Calculated properties

## Cu replacing Si at the (211) twin in C11b-structured WSi2, 0.85 nm² per solute atom
RPBE results
remark: not checked against measurements
solute segregation energy to the energetically preferred site from a substitutional site in bulk WSi2 (negative if bound): -0.33 eV

## P substituting for Si at the coincidence interface of tetragonal WSi2(110) with Ta-terminated WC-type TaN(0001), substituting on the most open Si site, one solute atom per 0.71 nm², matched at 4:9 surface cells, rotated by 0.2°, TaN strained by 3.1% and 2.3%
r2SCAN results
remark: not checked against measurements; an idealized interface, with no sites tried inside the TaN
solute segregation energy, referenced to a substitutional site in bulk WSi2 (negative values favour segregation): 0.06 eV

## W-site Cl at the commensurate tetragonal WSi2(110)/TiN(111) heterointerface, N-terminated on the TiN side, substitutional on W (0.4 Å from the interface plane, one solute per 0.71 nm²), 4:9 commensurate cells, misorientation 0.2°, TiN strains 1.2% and 0.4%
r2SCAN results
remark: not checked against measurements; an idealized interface, with no sites tried inside the TiN
solute segregation energy, referenced to a substitutional site in bulk WSi2 (negative values favour segregation): -4.24 eV